First-principles data

PBEsol predicts that Ag<sub>3</sub>SiTe<sub>4</sub> (I-42m) has a density of states within about 0.2 eV of the Fermi level of 0.599 states/eV per atom, a shear modulus (Hill average) of 10.71 GPa, a Young's modulus (Hill average) of 30.07 GPa, an elastic constant C11 of 58.77 GPa, an elastic constant C12 of 47.44 GPa and an elastic constant C13 of 47.90 GPa. PBEsol predicts that WRb<sub>2</sub>F<sub>4</sub>Cl<sub>2</sub> (C2/m) has an elastic Debye temperature of 155.9 K. HSE06 gives a neutral H interstitial in TaRh2Ni (P4/mmm) (32-atom cell, from the pure elements) (remark: doubtful: it includes the strain energy of another functional's geometry) a formation energy of -0.29 eV. HSE06 predicts that a (0001)-oriented slab of Li (lithium metal) (t ≈ 15 Å, outermost Li atoms replaced with Ag) has a density of states within about 0.2 eV of the Fermi level of 0.307 states/eV per atom. r2SCAN+D3(BJ) gives the (100) surface of InCu<sub>8</sub> (I4/mmm) (film 11.6 angstroms in thickness) a computed band gap of 0.00 eV. PBEsol+D3(BJ) gives Ga substituting for Al in Cs2Al2P2O9 (P-1) (1 in 4) a computed widest gap near the Fermi level of 4.748 eV and a computed gap between filled and empty levels of 4.748 eV. HSE06 gives the (110) surface of TiNbPdZn (P4mm) (7.9 Å film) (remark: doubtful: it includes the strain energy of another functional's geometry) a surface energy of 1.80 J/m2. PBEsol gives InWO<sub>4</sub> (C2/m) a volume of 11.9 Å³/atom.